Simulation summary

According to r²SCAN+rVV10, a free-standing (001) film of 8 cation layers cut from polar orthorhombic (Pca21) ZrO2 (polar axis c, with 2 H2O taken up on each face per 27 Å² cell, faces named by its polarization as cut) (remark: not checked against measurements; the film left that phase as it relaxed, and what it became depends on the search) has a change from the bulk in the spacing between cation layers 6 and 7 (counted from the polarization's positive face) of -7.0 %.
At the r²SCAN+rVV10 level, a gain peak (mostly the C-O stretch of CO bonded to three Rh) in the infrared difference spectrum (after less before, reacting groups only, field normal to the surface, 20 cm-1 line width) of the step CoCp(CO)2 → Co(C5H5)(CO)* + CO* on clean Rh(111) (1.0 nm² cell) (remark: not checked against measurements; the product may have lower forms) shows an infrared intensity gained (per cell, as that of one line of the same height) of 57 km/mol.
According to HSE06-D3(BJ)//r²SCAN+rVV10, the reaction N-SiHCl2* + NH2 → N-SiHCl(NH2)* + Cl (ligand's substitution by a radical; following N-H* + SiHCl3 → N-SiHCl2* + HCl; the grafted Si is bonded to one NH of the surface) on β-Si<sub>3</sub>N<sub>4</sub>(0001) substrate with reactive-site densities of 6.0 NH<sub>2</sub>/nm² and 6.0 NH/nm² (1.50 nm² cell) (remark: not checked against measurements; a barrierless path may exist; a higher saddle may lie on the way; a lower path may exist) has a transition-state energy (relative to the separated reactants) of 0.18 eV.
At the DD-RSH-CAM level, palladium at an interstitial site in indium aluminum phosphide InAlP<sub>2</sub> (P-4m2, no. 115) (remark: a lower state may be missing; a further charge may be stable; this method missed its lab check) shows a highest stable charge of 1 e and a lowest stable charge of 0.00 e.
According to r2SCAN meta-GGA, a Ga atom (bonded to 4 O; 3.33 Å from the defect) at an O vacancy holding one H (charge -1; as H on metal; the missing O was bonded to 1 In, 1 Ga and 2 Zn; nearest metals Ga at 2.0 Å, Zn at 2.1 Å, Zn at 2.1 Å, In at 2.5 Å and Ga at 3.3 Å) in non-crystalline In–Ga–Zn oxide with [In]:[Ga]:[Zn] = 3:1:2 (remark: such values missed their lab check; a learned potential made the glass; it may ionize in a larger cell; metals trap two of the electrons, and in HSE06 such forms are almost never as stable as charge +1) has a quadrupole coupling C_Q of ⁷¹Ga of 8.3 MHz and a field-gradient asymmetry η of 0.72.
At the r2SCAN meta-GGA level, an O atom (bonded to 3 Ga at 1.86 to 1.95 Å) (the higher in coupling of 2 such) in amorphous Ga-Zn oxide (Ga:Zn = 2:1) (defect-free, quenched sample 5) (remark: such values missed their lab check; a learned potential made the glass) shows a quadrupole coupling C_Q of ¹⁷O of 6.11 MHz and a field-gradient asymmetry η of 0.39.
According to harmonic transition-state theory on optB88-vdW//rev-vdW-DF2, the reaction Ru(EtCp)(dmpd)* → Ru(CH3C(CH2)CHC(CH2)CH2)(EtCp)* + H* on Ru(10-15) precovered with 11.8 H per nm² (1.69 nm² cell, dmpd: 2,4-dimethylpentadienyl) (remark: the same calculation in rev-vdW-DF2 missed its lab check on clean surfaces' barriers; may be too fast, as any rise to the separated fragments isn't counted) has a log10 of the forward rate constant in s⁻¹ (200 °C) of 4.9, a log10 of the forward rate constant in s⁻¹ (300 °C) of 6.3, a log10 of the forward rate constant in s⁻¹ (400 °C) of 7.3 and a log10 of the reaction probability per collision from the gas (300 °C, if the layer doesn't block it) of 0.0.
According to r²SCAN+rVV10, Pt(MeCp)Me3 adsorbed on fluorinated rutile SnO2(110), with 4.7 terminal F and 4.7 bridging F per nm² (coverage 0.78 per nm², intact) (remark: the gap nearly closes, so it's sensitive to the cell and method) has a nonlocal dispersion term of the adsorption energy of -0.50 eV.
According to r²SCAN+rVV10//rev-vdW-DF2, the reaction NiCp(NO)* → Ni(NO)* + (Cp)* on Al/Ni-terminated NiAl(110) precovered with 12.8 Al per nm² (0.94 nm² cell) (remark: the same calculation in rev-vdW-DF2 missed its lab check on clean surfaces' barriers; the surface itself rearranges; the clean surface was searched harder than the layer; it binds differently on the clean surface) has an energy of the transition state less that on the clean surface, both relative to the gas of -2.74 eV.
At the r2SCAN meta-GGA level, an O atom (bonded to 1 In, 1 Ga and 1 Zn; 3.30 Å from the defect) at an O vacancy with one H 2.7 Å away (charge -1; as H on metal; the missing O was bonded to 2 In and 1 Zn; the metals nearest to the vacant site are Zn at 1.7 Å, In at 1.7 Å, In at 2.3 Å, Zn at 3.2 Å and In at 3.3 Å) in InGaZnO<sub>4</sub> (amorphous, low density, 5.53 g/cm³) (remark: such values missed their lab check; a learned potential made the glass; metals trap two of the electrons, and in HSE06 such forms are almost never as stable as charge +1) shows a quadrupole coupling C_Q of ¹⁷O of 4.07 MHz and a field-gradient asymmetry η of 0.75.
At the optB88-vdW//rev-vdW-DF2 level, the decomposition of surface-bound CF<sub>3</sub>CHO to surface-bound CF<sub>3</sub>CO and H on Ir(111) with 2.9 coadsorbed I atoms per nm² (1.03 nm² cell) (remark: not checked against measurements) shows a reaction energy (each species adsorbed separately) of -0.44 eV.
At the rev-vdW-DF2 level, an ordered monolayer of the aminosilane C10H16F9NSi (O-H* + R-SiMe2(NMe2) → O-SiMe2R* + HNMe2, R = 1H,1H,2H,2H-perfluorohexyl) on hydroxylated (0001) surface of α-Al<sub>2</sub>O<sub>3</sub> with a bridging OH coverage of 15.3 per nm² (2.04 molecules per nm², 2 per cell) (remark: not checked against measurements) shows a reaction energy per molecule (from the uncoated surface and the gas, negative if favourable) of -0.72 eV and a reaction energy per area (from the uncoated surface and the gas, negative if favourable) of -1.5 eV/nm².
At the r²SCAN ΔSCF level, hydrogen at an interstitial site neighboring substitutional calcium on the hafnium site in baddeleyite-type hafnium(IV) oxide (charge -1, atom: O with 1 H at 0.99 Å, 2 Hf at 2.09 to 2.22 Å and 1 Ca at 2.30 Å, 1.0 Å from the defect) (remark: such values missed their lab check) shows a core-level O 1s binding-energy shift (relative to the same site in the perfect crystal) of 1.38 eV, a core-level O 1s binding-energy shift (relative to the mean over O's sites in the perfect crystal) of 1.13 eV, an initial-state part of the O 1s shift (relative to the same site in the perfect crystal) of 0.67 eV and a final-state (screening) part of the O 1s shift (relative to the same site in the perfect crystal) of 0.71 eV.
According to r2SCAN meta-GGA, substitutional magnesium on the vanadium site in divanadium nitride (P-31m, no. 162) (rich limits set by the pure elements or spontaneous vacancies, ignoring other compounds) (remark: not checked against measurements) has a solution energy (V-rich, Mg from bulk Mg) of 1.63 eV and a solution energy (N-rich, Mg from bulk Mg) of -0.01 eV.
According to DD-PBE0 on HSE06 geometries, copper at an interstitial site neighboring substitutional tin on the silicon site in low quartz (silicon(IV) oxide) (charge 0, spin 1/2, about C1 symmetry, nucleus: O with 1 Si at 1.59 Å and 1 Sn at 1.97 Å, 1.97 Å from the atom with the most spin) (remark: this charge is never the stable one) has an isotropic ¹⁷O hyperfine coupling a of -119 MHz, an axial ¹⁷O hyperfine coupling b (A∥ = a + 2b) of -23.4 MHz, a quadrupole coupling eQVzz/h of ¹⁷O of -4.38 MHz and a net spin on the atom (in its Voronoi cell) of 0.140 electrons.
According to r2SCAN meta-GGA, Sc on Si's site at the C core of the basal 30° Shockley partial in SiC (P63mc) (4H polytype, Burgers vector 1/3⟨1-100⟩, line along ⟨11-20⟩, glide plane (0001), core structure: glide set, with its core atoms paired along the line, one defect per 12.3 Å of line) has a distance from Sc to its nearest atom (at the core, charge -1) of 2.10 Å, a Löwdin charge of Sc (at the core, charge -1) of 1.08 e, a distance of its best site from the core's centre (charge -1) of 2.7 Å and an excess Voronoi volume of its best site in the clean core (charge -1) of 4.2 %.